First-principles data

At the rev-vdW-DF2 level, Co(CH$_2$CHCH$_2$)(CO)$_3$ adsorbed on the Si-terminated CoSi$_2$(111) surface precovered with 16.1 Si atoms/nm² (1.49 nm² cell) shows a Bader net charge Q$_{ads}$ of -1.17 e, an adsorption-induced work function change of 0.21 eV and a highest-frequency harmonic mode of the adsorbate of 2988 1/cm.
At the PBEsol on rescaled r2SCAN geometries level, N trapped at a vacancy of C in cubic NbC (Fm$\bar{3}$m, No. 225) (remark: not checked against measurements) shows a log10 of the vacancy concentration per host atom required to trap 50% of the N at 100 °C of -63.3, a log10 of the vacancy concentration per host atom required to trap 50% of the N at 400 °C of -34.6 and a log10 of the vacancy concentration per host atom required to trap 50% of the N at 800 °C of -21.3.
According to r2SCAN, AlAs (F-43m) at a substitutional Si doping level of 6.8×10²⁰ cm⁻³ (As-site dopant fraction x = 3.12%) (periodic array of neutral dopants, at the undoped r2SCAN lattice, no spin-orbit coupling) (remark: not checked against measurements) has a hole–dopant scattering potential (rms matrix element × cell volume) for states 0.55 Å⁻¹ apart and 0.17 eV from the band edge of 98 eV Å³.
According to r2SCAN+rVV10, the band of the Si-Cl stretch of Cl bonded to Si (one mode per cell) at the reacting site before the step Cl* + H* → HCl(g) (with both atoms from the first of two neighbouring top atoms that aren't dimerised (SiH-Cl and GeH-H); each site atom also has an outer H) on otherwise H-terminated Si(001)-2×1 (2.4 nm² cell) has a harmonic frequency of 532 1/cm and a harmonic vibrational frequency upon H-to-D isotopic substitution of 525 1/cm.
According to r2SCAN+rVV10, the band of the symmetric C-O stretch of O bonded to C and Hf (mixed with the C-C stretch of C bonded to C and two O; one mode per cell) at the reacting site after the step OH* + CF3COOH → O2CCF3* + H2O on hydroxylated monoclinic HfO2(-111), with 2.3 terminal OH and 2.3 bridging OH per nm² (1.3 nm² cell) (remark: not checked against measurements; the product may have lower forms) has an infrared intensity I$_⊥$ (per cell, field perpendicular to the surface plane) of 37 km/mol.
According to a collision-limit estimate on CCSD(T)//PBE0-D3(BJ), the gas-phase reaction Cu(OiPr) → Cu + OiPr (remark: not checked against measurements; the program warned about an electronic state) has an upper-bound log10 k(p→∞) at 200 °C, with k in s⁻¹ of -14.3, an upper-bound log10 k(p→∞) at 300 °C, with k in s⁻¹ of -8.9 and an upper-bound log10 k(p→∞) at 400 °C, with k in s⁻¹ of -5.1.
According to r2SCAN, a Ga atom (bonded to 5 O; 3.75 Å from the defect) at an O vacancy holding one H (charge -1; as H on metal; the missing O was bonded to 3 Ga; nearest metals Ga at 2.0 Å, Ga at 2.0 Å, Ga at 2.6 Å, Ga at 2.7 Å and Ga at 3.0 Å) in amorphous Ga2O3 (remark: not checked against measurements; a learned potential made the glass; metals trap two of the electrons; without the cell's charged background, about 0.2 eV higher per unit of positive charge; with the core hole its sign may differ) has a Ga 1s BE shift (initial state only) vs. mean Ga BE of the defect-free film of 0.07 eV and an initial-state ΔBE(Ga 1s) vs. the same atom without the defect of 0.03 eV.
At the PBEsol + Kubo-Greenwood level, randomly placed Nb atoms on Al sites in NiAl (Pm-3m) (2.8 per 100 lattice sites, or 6% of the Al sites, begun with parallel moments, atoms at rest, averaged over directions, two spin channels in parallel) (remark: spin mixing could raise it) shows a residual electrical resistivity of 38.5 μΩ-cm and a concentration-normalised residual resistivity of the defects of 14 μΩ cm per % of sites.
According to optB86b-vdW on r2SCAN geometries, substitutional K on the Ni site (KNi) in orthorhombic NiSi (Pnma, No. 62) (rich limits set by the pure elements or spontaneous vacancies, ignoring other compounds) (remark: not checked against measurements) has a solution energy of K under Ni-rich conditions, relative to bulk K of 6.85 eV and a solution energy of K under Si-rich conditions, relative to bulk K of 5.87 eV.
At the rev-vdW-DF2 level, MeCpPtMe3 adsorbed on clean Ni(111) (coverage 1.20 per nm², intact) (remark: partly dissociated, with a bond stretched by over 18%) shows a min. d(Pt–Ni), adsorbate Pt to surface Ni of 2.47 Å.
According to LAK on r2SCAN geometries, an O atom (bonded to 4 Zn; 3.25 Å from the defect) at an O vacancy holding one H (charge -1; as H on metal; the missing O was bonded to 4 Zn; nearest metals Zn at 1.6 Å, Zn at 1.8 Å, Zn at 2.1 Å, Zn at 2.3 Å and Zn at 3.1 Å) in amorphous Ga-Zn oxide (Ga:Zn = 1:5) (remark: such values missed their lab check; a learned potential made the glass; it may ionize in a larger cell; metals trap two of the electrons, and in HSE06 such forms are almost never as stable as charge +1) has a ¹⁷O QCC (C_Q) of 2.24 MHz.
At the PBEsol level, the band of the C-C stretch of CH2 bonded to C and Si (mixed with the rock of CH3 bonded to C; the higher in wavenumber of 2 such; one mode per cell) at the reacting site after the step N-H* + Si(nPr)(OMe)3 → N-Si(nPr)(OMe)2* + MeOH on β-Si$_3$N$_4$(0001) surface terminated with 6.0 NH$_2$ and 6.0 NH per nm² (1.5 nm² cell) (remark: not checked against measurements; the product may have lower forms) shows an infrared intensity I$_⊥$ (per cell, field perpendicular to the surface plane) of 2.1 km/mol.
At the r2SCAN with semicore states level, a Ga atom (bonded to 4 O at 1.79 to 1.91 Å) (the lower in coupling of 2 such) in amorphous gallium zinc oxide with an atomic Ga:Zn ratio of 2:1 (defect-free, quenched sample 7) (remark: such values missed their lab check; a learned potential made the glass) shows a ⁷¹Ga NMR quadrupolar coupling parameter C_Q of -20.5 MHz.
According to HSE06 ΔSCF on r2SCAN+rVV10 geometries, a C atom (in C3H9O4Si; bonded to 3 H and O; one of 2 alike) of the adsorbed product of the step O-SiMe2(OMe)* + O3 → O-SiMe(OMe)(OOOMe)* (earlier: SiMe2(OMe)2 binds at O-H and loses OMe as MeOH) on (101) surface of α-cristobalite SiO$_2$ with a single-silanol density of 4.9 nm⁻² (coverage 0.61 per nm²) (remark: not checked against measurements; the product may have lower forms) has a core-level C 1s binding-energy shift (relative to C bonded to 3 H and O in gaseous SiMe2(OMe)2) of 0.09 eV.
According to ωB97M-V/SMD//B3LYP-D4, Hf–O bond cleavage by HF in the hafnium silicate cluster model Hf(OH)$_3$-OSi(OH)$_3$ in aqueous solution (3 further explicit waters, etchant at 1 mol/L, a path on which the metal first binds the new group) (remark: this method missed its lab check; the change with temperature is unreliable; the metal has fewer neighbors than in many solids, so may react far more easily than its film; the metal may hold too few waters; ωB97M-V's barriers on metals are below measured ones; forms with a further bridge, which can be much lower, were left out) has an overall free-energy barrier ΔG‡ (80 °C, largest climb from the reactants or any earlier minimum) of 58.4 kJ mol⁻¹ and a log10(k$_{Eyring}$/s⁻¹) per bond at 80 °C with 1 mol/L etchant of 4.2.
According to HISS, O vacancy near the amorphous La$_2$O$_3$/amorphous SiO$_2$ interface (1.2 Å into the amorphous SiO2 from interface 1, total charge 0, reaction: Si-Si + H2O → Si-OH + H-Si) (remark: one path at one site in one model; a route with other bond changes is lower; not checked against measurements) has an activation energy for the reverse reaction, E$_a$,r of 3.48 eV.
According to PBEsol on r2SCAN geometries, an interstitial Mo atom in low-density a-SiO$_2$ (mean over cells' lowest sites) (remark: not checked against measurements; the glass is a bond-switching model) has a double donor level (+2/+1) above E$_v$ of 2.30 eV and a donor level (+1/0) above E$_v$ of 2.87 eV.
According to HSE06, a substitutional Mo impurity (MoC) in cubic C (Fd$\bar{3}$m, No. 227) (charge +1, spin 1/2, about C2v symmetry, nucleus: C with 3 C at 1.50 to 1.52 Å and 1 Mo at 1.85 Å, 1.85 Å from the atom with the most spin, mean of 2 alike) has an isotropic ¹³C hyperfine coupling constant of -14.1 MHz, a ¹³C anisotropic hyperfine parameter b (A∥ = a + 2b) of -0.80 MHz, a Voronoi atomic spin population ρ of 0.014 electrons, a PAW-sphere s spin population of the atom of -0.002 electrons and a spin-up minus spin-down p occupation in the atom's PAW sphere of -0.013 electrons.
According to r2SCAN with semicore states, an O atom (bonded to 1 In, 1 Ga and 2 Zn at 1.85 to 2.21 Å) in a-InGaZnO (In:Ga:Zn = 1:3:6) (defect-free, quenched sample 8) (remark: such values missed their lab check; a learned potential made the glass) has a ¹⁷O QCC (C_Q) of 2.47 MHz.
At the r2SCAN level, substitutional Os on the N site (OsN) in tetragonal Ti$_2$CN (I4$_1$/amd, No. 141) (an ordered alloy) (remark: not checked against measurements) shows a dissolution energy of Os with bulk Os and N$_2$ as reference states of 9.61 eV.
At the one-shot HSE06 on r2SCAN+rVV10 orbitals and geometries level, an unsupported (10$\bar{1}$0) film of hexagonal (P-3m1) La$_2$O$_3$, 8 cation layers thick (indexed on a 3.9 × 3.9 × 6.1 Å cell, bare) (remark: this method missed its lab check; the k-mesh can miss a band edge) shows an ionisation potential from the bulk valence band maximum at the higher-vacuum-level face of 6.39 eV and an ionization energy from the bulk VBM at the surface with the lower vacuum level of 6.36 eV.
At the r2SCAN+rVV10//rev-vdW-DF2 level, CH$_3$CH$_2$CH$_2$CH$_2$* on Al/Cu-terminated η2-CuAl(001), Miller indices in the b < c < a setting (remark: the same calculation in rev-vdW-DF2 missed its lab check) shows a ΔE$_f$ [CH$_4$(g)/H$_2$(g) reference] of 2.05 eV.
At the RPBE on r2SCAN geometries level, dissolved Ca in Ta2N (P-31m) (rich limits set by the pure elements or spontaneous vacancies, ignoring other compounds) (remark: the same calculation in r2SCAN missed its lab check) shows an equilibrium activation energy for diffusion by the Ta vacancy mechanism, relative to its most stable site (Ta-rich limit) of 5.70 eV and an activation energy for Ta-vacancy-mediated diffusion at equilibrium under N-rich conditions, referenced to the most stable site of 4.52 eV.
At the HSE06 on r2SCAN geometries level, a Zn atom (bonded to 4 O; 3.16 Å from the defect) at an O vacancy (charge +2; the missing O was bonded to 1 Ga and 2 Zn; nearest metals Zn at 2.1 Å, Zn at 2.3 Å, Ga at 2.9 Å, Zn at 3.1 Å and Zn at 3.2 Å) in a-InGaZnO (In:Ga:Zn = 1:1:4) (remark: such values missed their lab check; a learned potential made the glass; the sign means little, as η is near 1) shows an electric quadrupole interaction constant C_Q(⁶⁷Zn) of 14.6 MHz.
At the r2SCAN level, an excess nitrogen atom in a-Ru$_{50}$Ta$_{50}$ (in one cell, at the most stable site, with nearby atoms Ta 2.06, Ta 2.07, Ta 2.10, Ta 2.16, Ta 2.19 Å away, without zero-point energy) (remark: not checked against measurements; a most stable site has a host atom moved to another place, and a lower one may have been missed; a learned potential made the glass) shows a ΔE$_{sol}$ per atom from N$_2$(g) at the lowest-energy site of -2.11 eV.
According to DD-PBE0 on HSE06 geometries, a Zr–H defect pair (Zr$_\text{Al}$–H$_\text{i}$) in alpha-Al$_2$O$_3$ (R$\bar{3}$c, No. 167) (charge -2, spin 1, about C3 symmetry, nucleus: Al with 1 H at 1.61 Å and 6 O at 1.88 to 2.15 Å, 3.4 Å from the atom with the most spin) has an aluminum-27 nuclear quadrupole coupling eQV_zz/h of -1.64 MHz and a Voronoi atomic spin population ρ of -0.003 electrons.
According to r2SCAN on HSE06 geometries, a F–vacancy defect pair (FO–VO) in cubic Y$_2$O$_3$ (Ia$\bar{3}$, No. 206) (charge 0, spin 1/2, about C1 symmetry, nucleus: O with 4 Y at 2.21 to 2.29 Å, 4.4 Å from the atom with the most spin) (remark: in a test radical the isotropic part was over 25% off the all-electron value) has a ¹⁷O A$_{iso}$ of -11.6 MHz and an A$_{dip}$(¹⁷O) (A∥ = A$_{iso}$ + 2A_dip) of -3.11 MHz.
According to r2SCAN ΔSCF on r2SCAN+rVV10 geometries, a surface Pd atom (bonded to 9 Pd, and to C of the adsorbate; level with the adsorbate-free surface's top heavy atom; Pd-Pd 2.76 to 2.79 Å, Pd-adsorbate C 2.22 Å) beside intact adsorbed Ru(EtCp)2 on adsorbate-free Pd(111) (coverage 0.95 per nm²) (remark: its lab check passed, but had no case like this; partly dissociated, with a bond stretched by over 18%) has a Pd 3d5/2 core-level binding energy relative to E$_F$ (calibrated against one experimental peak) of 335.32 eV, an E$_B$(Pd 3d5/2) − E$_B$(substrate Pd 3d5/2) of 0.23 eV, a Pd 3d5/2 core-level shift excluding final-state screening, relative to the same line of the substrate of -0.12 eV and a final-state component of the Pd 3d5/2 CLS (referenced to the substrate line) of 0.35 eV.
According to PBEsol on r2SCAN geometries, substitutional Mn on the Si site (MnSi) in hexagonal Ti$_3$SiC$_2$ (P6$_3$/mmc, No. 194) (remark: not checked against measurements) has a solution energy of Mn relative to bulk Mn and bulk Si of 2.01 eV.
According to r2SCAN, an O atom (bonded to 2 In and 1 Ga; 3.50 Å from the defect) at an O vacancy holding one H (charge +1; as H on metal; the missing O was bonded to 1 In, 1 Ga and 2 Zn; nearest metals Ga at 1.8 Å, Zn at 2.2 Å, In at 2.5 Å, Zn at 2.9 Å and Ga at 3.2 Å) in a-InGaZnO (In:Ga:Zn = 1:1:2) (remark: not checked against measurements; a learned potential made the glass; without the cell's charged background, about 0.2 eV higher per unit of positive charge; with the core hole its sign may differ) has an O 1s BE shift (initial state only) vs. mean O BE of the defect-free film of 0.32 eV and an initial-state ΔBE(O 1s) vs. the same atom without the defect of 0.31 eV.
According to r2SCAN, a Ga atom (bonded to 4 O; 3.99 Å from the defect) at an O vacancy holding one H (charge +1; as H on metal; the missing O was bonded to 1 In, 1 Ga and 1 Zn; nearest metals Zn at 2.0 Å, Ga at 2.0 Å, In at 2.9 Å, Ga at 3.1 Å and Ga at 3.2 Å) in a-InGaZnO (In:Ga:Zn = 1:2:1) (remark: such values missed their lab check; a learned potential made the glass) has a ⁷¹Ga NMR quadrupolar coupling parameter C_Q of -10.9 MHz and an EFG asymmetry parameter η of 0.31.
According to PBE0-D3(BJ)//ωB97X-D3(BJ), the product complex of the gas-phase ligand exchange Al(N(CH3)2)3 + Si2H6 → AlH(N(CH3)2)2 + CH3N(CH3)SiH2SiH3 (singlet) (remark: not checked against measurements) has a H$_{rel}$ (298 K, separated reactants as zero) of -57.3 kJ mol⁻¹.